Simulation summary

Compound & Case & Functional & Remark & Thermodynamic threshold (T = 0 K) [eV] \\
\hline
gas-phase dissociative electron attachment e⁻ + CoCp(CO)(CNMe) → Co(CO)(CNMe) + Cp⁻ & CNMe: methyl isocyanide & ωB97M-V//ωB97X-D3(BJ) & not checked against measurements & 1.37 \\
gas-phase dissociative ionization e⁻ + MoO(NMe2) → MoO + NMe2⁺ (rearranged) + 2 e⁻ & - & CCSD(T)//ωB97X-D3(BJ) & not checked against measurements; some of this molecule's thresholds have a large triples correction & 9.47 \\
gas-phase dissociative electron attachment e⁻ + LaH(tBu)2 → LaH(tBu) + tBu⁻ & - & ωB97M-V//ωB97X-D3(BJ) & not checked against measurements & 2.64 \\
gas-phase dissociative electron attachment e⁻ + Fe(CO)4(NMe3) → Fe(CO)4⁻ + NMe3 & - & ωB97M-V//ωB97X-D3(BJ) & not checked against measurements; the double hybrid and the other functionals disagree & -0.90 \\
gas-phase dissociative ionization e⁻ + Cu(nacnac)(CNMe) → Cu(CNMe)⁺ + nacnac + 2 e⁻ & CNMe: methyl isocyanide, nacnac: N,N'-dimethyl-2,4-pentanediiminato & B2GP-PLYP-D3(BJ)//ωB97X-D3(BJ) & not checked against measurements; spin-contaminated & 10.12 \\
gas-phase ion-pair formation e⁻ + TiF3(NMe2) → TiF2(NMe2)⁺ + F⁻ + e⁻ & - & CCSD(T)//ωB97X-D3(BJ) & not checked against measurements; some of this molecule's thresholds have a large triples correction & 10.01 \\
the gas-phase dissociative ionization e⁻ + Ge(OMe)4 → Ge(OMe)3 + OCH3⁺ (rearranged) + 2 e⁻ & - & CCSD(T)//ωB97X-D3(BJ) & not checked against measurements & 11.21 \\
gas-phase dissociative ionization e⁻ + Y(NH2)(OiPr)2 → Y(NH2)(OiPr) + OiPr⁺ (rearranged) + 2 e⁻ & - & PBE0-D3(BJ)//ωB97X-D3(BJ) & not checked against measurements & 10.32 \\
gas-phase dissociative ionization e⁻ + CoCp(thf) → CoCp + THF⁺ + 2 e⁻ & thf: tetrahydrofuran & ωB97M-V//ωB97X-D3(BJ) & not checked against measurements & 10.27 \\
gas-phase dissociative ionization e⁻ + Zr(NH2)2(NMe2)2 → Zr(NH2)2(NMe2) + NMe2⁺ (rearranged) + 2 e⁻ & - & PBE0-D3(BJ)//ωB97X-D3(BJ) & not checked against measurements & 9.45 \\
the gas-phase dissociative electron attachment e⁻ + PMe2(OiPr) → PMe(OiPr) + CH3⁻ & - & B2GP-PLYP-D3(BJ)//ωB97X-D3(BJ) & not checked against measurements & 2.96 \\
the gas-phase dissociative ionization e⁻ + BMe2(tBu) → BMe(tBu)⁺ + CH3 + 2 e⁻ & - & CCSD(T)//ωB97X-D3(BJ) & not checked against measurements & 10.23 \\
gas-phase dissociative electron attachment e⁻ + CrO2(OH)(OtBu) → CrO(OH)(OtBu) + O⁻ & - & ωB97M-V//ωB97X-D3(BJ) & not checked against measurements; the double hybrid and the other functionals disagree & 2.46 \\
gas-phase ion-pair formation e⁻ + AlMe2(OSiMe3) → AlMe(OSiMe3)⁺ (rearranged) + CH3⁻ + e⁻ & - & CCSD(T)//ωB97X-D3(BJ) & not checked against measurements & 9.73 \\
gas-phase dissociative electron attachment e⁻ + Pd(MeCp)(allyl) → Pd(allyl)⁻ (rearranged) + MeCp & - & r2SCAN-D4//ωB97X-D3(BJ) & not checked against measurements & 2.18 \\
gas-phase dissociative electron attachment e⁻ + La(OH)(OEt)2 → La(OEt)2 + OH⁻ & - & B2GP-PLYP-D3(BJ)//ωB97X-D3(BJ) & not checked against measurements & 3.35 \\
gas-phase dissociative electron attachment e⁻ + ScPhCl2 → ScPhCl + Cl⁻ & - & B2GP-PLYP-D3(BJ)//ωB97X-D3(BJ) & not checked against measurements & 1.80 \\
the gas-phase ion-pair formation e⁻ + NbF5(NCMe) → NbF5⁻ + MeCN⁺ + e⁻ & NCMe: acetonitrile & ωB97M-V//ωB97X-D3(BJ) & not checked against measurements & 10.77 \\
the gas-phase dissociative ionization e⁻ + InCl2(NC4H8) → InCl2 + NC4H8⁺ (rearranged) + 2 e⁻ & ligand: pyrrolidino & CCSD(T)//ωB97X-D3(BJ) & not checked against measurements & 7.68 \\
the gas-phase dissociative electron attachment e⁻ + Co(CO)2(NO)(thf) → Co(CO)2(thf)⁻ (as loosely held pieces) + NO & thf: tetrahydrofuran & PBE0-D3(BJ)//ωB97X-D3(BJ) & not checked against measurements; a ground state's spin is unsure & 1.49 \\
the gas-phase dissociative ionization e⁻ + NiCp(OH) → NiCp + OH⁺ + 2 e⁻ & - & CCSD(T)//ωB97X-D3(BJ) & not checked against measurements & 17.03 \\
gas-phase ion-pair formation e⁻ + NbCl4(OSiMe3) → NbCl3(OSiMe3)⁺ + Cl⁻ + e⁻ & - & ωB97M-V//ωB97X-D3(BJ) & not checked against measurements & 6.40 \\
gas-phase ion-pair formation e⁻ + W(NtBu)2(NMe2)2 → W(NtBu)2(NMe2)⁻ + NMe2⁺ (rearranged) + e⁻ & - & B2GP-PLYP-D3(BJ)//ωB97X-D3(BJ) & not checked against measurements & 8.46 \\
gas-phase dissociative ionization e⁻ + MnCp(CO)2(CNMe) → Mn(CO)2(CNMe)⁺ + Cp + 2 e⁻ & CNMe: methyl isocyanide & PBE0-D3(BJ)//ωB97X-D3(BJ) & the double hybrid and the other functionals disagree & 9.88 \\